According to r2SCAN+rVV10, RhS$_4$ (P2$_1$/c) has a mean atomic volume of 19 A^3/atom.

At the r2SCAN+rVV10 with HSE06 band edges level, F on Te's site in Cd4TeSe3 (R3m) shows a (0/+1) level relative to the valence band maximum of 0.90 eV and a (0/+1) level's depth below the conduction band minimum of 0.02 eV.

At the r2SCAN+rVV10 level, the (100) surface of rock-salt HgTe (Fm-3m) (ending in HgTe over HgTe) shows a work function Φ of 5.0 eV. Measurements on HgTe (F-43m) find a work function of 5.9 eV.

According to r2SCAN+rVV10 with HSE06 band edges, a sulfur vacancy (V$_\text{S}$) in InSiS$_3$ (C2/m) (Wyckoff position 4i (0.43, 0, 0.74), at the chemical potential limit that most favours the defect) (remark: further charges may be stable) has an E$_f$(q = 0, E$_F$ = E$_{VBM}$) of 1.03 eV, an E$_f$(q = -1, E$_F$ = E$_{VBM}$) of 2.62 eV and an E$_f$(q = -2, E$_F$ = E$_{VBM}$) of 4.54 eV.

According to HSE06, La on Ba's site in BaSrZn2O2Se2 (P3m1) has a (0/+1) level relative to the valence band maximum of 3.11 eV and a (0/+1) level's depth below the conduction band minimum of 0.03 eV.

According to r2SCAN, Ag and Ga on each other's sites in chalcopyrite AgGaS2 (I-42d) (charge: 0) has an energy required to interchange two atoms on nearby lattice sites of 1.85 eV.

According to r2SCAN, a tantalum substitutional on hafnium paired with a lanthanum substitutional on zirconium (Ta$_\text{Hf}$–La$_\text{Zr}$) in ZrHfO$_4$ (Pc) (modeled as an ordered alloy) (remark: some electrons of La_Zr–Ta_Hf(-4) may be the host's own) has a (-4/-1) level relative to the valence band maximum of 4.35 eV.

At the r2SCAN level, the (210) surface plane of HfCa$_6$O$_8$ (Fm$\bar{3}$m) (terminated by HfO$_2$ (out of Ca$_2$HfO$_2$) over O, from the bulk band edges) shows a valence band maximum below the vacuum level of 5.5 eV.

According to r2SCAN, the (31$\bar{1}$) surface plane of MoLiRbO$_4$ (Cc) (terminated by O over O) has an average surface formation energy of 0.35 J m⁻², an E$_{SS}$ − E$_V$ (filled surface states) of 0.70 eV and an average tensile surface stress (τ$_{11}$ + τ$_{22}$)/2 of 0.1 N/m.

According to r2SCAN, the (100) surface plane of CuPtLaCa (Amm2) (terminated by a half layer of CaPt over LaCu) has a specific surface energy of 1.1 J m⁻².

According to r2SCAN with HSE06 band edges, an interstitial hydrogen atom (H$_\text{i}$) in Ca$_4$LaO$_{10}$B$_3$ (Cm) (under the most favorable growth conditions for the defect) has a formation energy with the Fermi level at midgap of 1.36 eV.

At the r2SCAN with HSE06 band edges level, a chlorine substitutional on oxygen (Cl$_\text{O}$) in B-Ta$_2$O$_5$ (Wyckoff position 4e at (0, 0.1, 0.25)) (remark: further charges may be stable) shows a zero-phonon energy for hole capture at a centre of charge 0 of 4.28 eV, a relaxation energy E$_{rel}$ (hole capture, initial charge 0) of 0.62 eV, an average phonon energy for hole capture in charge state 0 of 77 meV, a Huang–Rhys factor (lower bound) for hole capture in the 0 charge state of 8.0, a classical activation barrier to radiationless hole capture at a centre of charge 0 of 5.46 eV and an emission peak energy for radiative hole capture in charge state 0 of 3.66 eV.

At the r2SCAN with HSE06 band edges level, a zinc substitutional on indium (Zn$_\text{In}$) in CrVO4-type InPO$_4$ (Cmcm) (remark: further charges may be stable) shows an emission linewidth at 300 K for electron capture by the 0 charge state of 0.86 eV.

According to HSE06, the (021) surface plane of TiO$_5$S (C2/c) (terminated by a half layer of O over S, 2 O (out of O$_2$S), a half layer of O, O, Ti (out of TiO) and TiO$_2$, from the bulk band edges) has an electron affinity (EA) of 5.8 eV.

According to r2SCAN, the (001) surface plane of Na$_2$ZnO$_4$H$_4$ (P2$_1$/c) (terminated by H (out of OH) over O, H, Na, O (out of OH) and Zn) has a computed electronic band gap of the surface of 3.95 eV.

According to r2SCAN+U, the (010) surface of Sr2FeUO6 (P21/c) (ending in O over O, from the bulk band edges) has an electron affinity (EA) of 4.0 eV.

According to HSE06, the (11$\bar{2}$0) surface plane of Tl$_6$TeO$_6$ (R$\bar{3}$) (terminated by Tl over O, from the bulk band edges) has a valence band maximum below the vacuum level of 5.1 eV.

At the r2SCAN level, a neutral Al vacancy in CdAl4P4Se (R3m) (site 3a at 0 0 0.59, Al-rich) (remark: ends as Se on Al's site beside a vacancy of Se) shows a formation enthalpy of 4.3 eV.

At the r2SCAN level, a dilute Ni impurity in Al$_3$Ti (I4/mmm) (remark: it replaces Al; with a chemical potential of -0.34 eV for the replaced atom) shows a solution energy relative to the elemental solute of -0.57 eV.

According to r2SCAN, Si and Ti on each other's sites in FeB-type TiSi (Pnma) (charge: 0) has an energy required to interchange two atoms on nearby lattice sites of 4.79 eV.

According to r2SCAN, a self-trapped hole in Cu6SnWSe8 (F-43m) (remark: no self-trapped carrier was found) has an energy gain upon self-trapping of 0.00 eV.

According to HSE06, Te on P's site next to Te on P's site in zinc-blende GaP (F-43m) (remark: the host may rearrange around Te_P–Te_P(0)) has a total magnetic moment in charge state 0 of 0 Bohr magnetons.

According to HSE06, an interstitial hydrogen atom (H$_\text{i}$) in columbite-type Nb$_2$MgO$_6$ has a zero-phonon energy for hole capture at a centre of charge 0 of 4.11 eV, a relaxation energy E$_{rel}$ (hole capture, initial charge 0) of 1.03 eV, an average phonon energy for hole capture in charge state 0 of 88 meV, a Huang–Rhys factor (lower bound) for hole capture in the 0 charge state of 11.7, a classical activation barrier to radiationless hole capture at a centre of charge 0 of 2.30 eV and an emission peak energy for radiative hole capture in charge state 0 of 3.08 eV.

According to r2SCAN, the (110) surface plane of Co$_5$Ti$_3$B$_2$ (P4/mbm) (terminated by 2 Ti over TiCo$_2$ and, on the other side, terminated by TiCo$_2$ over B) has an average surface formation energy of 2.93 J m⁻² and an average tensile surface stress (τ$_{11}$ + τ$_{22}$)/2 of 3.4 N/m.